MACE-MPA-0 (machine-learned potential) predicts that LiScPb2O6 (lithium scandium lead oxide) (R3) (+0.8% [11-20] uniaxial strain) has an E(ε) − E(0) of 0.349 meV/atom and a stress along the uniaxial loading direction (positive for tension) of 1.078 GPa. AM05 predicts that In2Al2N3P (Cm) (+1.5% [001] uniaxial strain) has an E(ε) − E(0) of 1.619 meV/atom and a stress along the uniaxial loading direction (positive for tension) of 2.319 GPa. PBEsol predicts that zinc-blende CdTe (F-43m) (-2% biaxial strain in the (110) plane) has an E(ε) − E(0) of 5.599 meV/atom and an average in-plane stress (tensile positive) of -1.309 GPa. PET-MAD-S 1.6 (machine-learned potential) gives rhombohedral perovskite LaAlO3 (under biaxial strain of +0.8% in the (10-10) plane) an E(ε) − E(0) of 1.505 meV/atom and an average in-plane stress (tensile positive) of 2.884 GPa. r2SCAN predicts that Zn3SSe2 (I-4m2) (under biaxial strain of +2.4% in the (001) plane) has an E(ε) − E(0) of 6.094 meV/atom and an average in-plane stress (tensile positive) of 1.884 GPa. PBEsol gives γ-CsPbI3 (Pnma) (-2.4% strain along the [100] axis, no transverse cell relaxation) an E(ε) − E(0) of 1.439 meV/atom and a stress along the uniaxial loading direction (positive for tension) of -0.465 GPa. PBEsol gives ZrRu2Si (zirconium ruthenium silicide) (Fm-3m) (-3% [001] uniaxial strain) an E(ε) − E(0) of 15.32 meV/atom and a stress along the uniaxial loading direction (positive for tension) of -11.42 GPa. PET-MAD-S 1.6 (machine-learned potential) gives ScAlN2 (scandium aluminum nitride) (Pmc21) (+1.5% [010] uniaxial strain) (remark: doubtful: it relaxed to a cell whose proportions differ from the given one's by over 8%) an E(ε) − E(0) of 1.162 meV/atom and a stress along the uniaxial loading direction (positive for tension) of 1.810 GPa. r2SCAN gives Mg3BN3 (P4/mmm) (+3% biaxial strain in the (001) plane) an E(ε) − E(0) of 15.78 meV/atom and an average in-plane stress (tensile positive) of 7.401 GPa. rVV10 gives Sn2ZrSe6 (R-3) (-3.6% biaxial strain in the (0001) plane) an E(ε) − E(0) of 18.64 meV/atom and an average in-plane stress (tensile positive) of -3.320 GPa. r²SCAN+D4 predicts that Zn2SiO4-III (Pnma) (+1.5% shear strain between [001] and [010]) has an E(ε) − E(0) of 0.360 meV/atom and a stress in shear of 0.631 GPa. PET-MAD-S 1.6 (machine-learned potential) predicts that SrCaBi2O6 (R3) (-1.5% biaxial strain in the (10-10) plane) has an E(ε) − E(0) of 3.194 meV/atom and an average in-plane stress (tensile positive) of -2.256 GPa.